AuCd5 in #189 by r2SCAN meta-GGA => electron-phonon resistivity at 300 K 7.5 μΩ-cm
CaAl2La in #225 by DFT (PBEsol) (remark: doubtful: two programs disagree under PBEsol) => electron-phonon resistivity at 300 K 51.9 μΩ-cm
YNi2Ga4 in I4/mmm by r2SCAN meta-GGA => electron-phonon resistivity at 300 K 48.4 μΩ-cm
Ir5GaAl4 in P4/mmm by r2SCAN meta-GGA => electron-phonon resistivity at 300 K 4.8 μΩ-cm
TaZr2TiN4 in #25 by r2SCAN meta-GGA => electron-phonon resistivity at 300 K 26.3 μΩ-cm
W2RuCu in Cmmm by r2SCAN meta-GGA => electron-phonon resistivity at 300 K 15.3 μΩ-cm
MoRu3 in P63/mmc by r2SCAN meta-GGA => electron-phonon resistivity at 300 K 22.6 μΩ-cm
BaSrAl4 in #44 by r2SCAN meta-GGA (remark: doubtful) => electron-phonon resistivity at 300 K 31.4 μΩ-cm